DFT results

Br3 Te1 in #8 / HSE06+D3 / calculated bandgap 2.9 eV
C₄H₁₂F₄O₂S₂Sn₂ in #2, under an applied pressure of 4.5 GPa / HISS+SOC / calculated bandgap 5.3 eV
SnSi8C in R3m, at 3 GPa / DFT (LDA) / calculated bandgap 0.0 eV
Cl6 Ga1 Tl1 in #5 / DFT-r2SCAN / calculated bandgap 2.9 eV
Co1 Cu1 Ti1 Zn1 in #216 / PBEsol+DMFT / calculated bandgap 0.0 eV
As1 B1 Mn1 O1 in #26 / DFT-HSE06 / calculated bandgap 0.0 eV
Te4 Zr5 in #87 / DFT-r2SCAN / calculated bandgap 0.0 eV
Hf1 S1 Se2 Ta1 Te1 in #6, biaxially strained by -1.2% in the (001) plane / HSE12 / calculated bandgap 0.0 eV
Cr1 N4 Ta4 W3 in #107 / LAK / calculated bandgap 0.0 eV
Hf4 S7 Se3 Sn1 in #156 / HSE06+D3(BJ) / calculated bandgap 1.2 eV
CaSn2Bi2 in R-3m, -3% biaxial strain in the (10-10) plane / DFT-HSE06 / calculated bandgap 0.0 eV
As4 Si1 Sn1 Zn2 in #121 / TASK / calculated bandgap 0.8 eV